DFT results

Within r²SCAN+rVV10, the band of the Si-O stretch of OH bonded to Si (mixed with the motion of the slab's own bonds; 2 modes per cell) at the reacting site before the step Hf-O-H* + SiCl4 → Hf-O-SiCl3* + HCl (earlier: HfCl4 binds at O-H and loses Cl as HCl, then H2O replaces the grafted group's Cl with OH, releasing HCl (three times)) on α-cristobalite SiO$_{2}$(101) with a single-silanol density of 4.9 nm⁻² (1.6 nm² cell) (remark: such values missed their lab check in r2SCAN+rVV10) is found to have a harmonic frequency ω of the band's lowest-frequency mode of 934 cm⁻¹ and an upper end of the band's harmonic frequency range of 960 cm⁻¹.
Within r²SCAN+rVV10, the band of the antisymmetric Si-H stretch of SiH3 bonded to Ge (2 modes per cell) at the reacting site after the step SiH3CH3(g) → SiH3* + CH3* (at neighbouring atoms of two dimers in one row (bare Ge and bare Ge)) on otherwise hydrogen-saturated 2×1 silicon (001) surface (2.4 nm² cell) (remark: the product may have lower forms) is found to have a harmonic frequency ω of the band's lowest-frequency mode of 2210 cm⁻¹ and an upper end of the band's harmonic frequency range of 2217 cm⁻¹.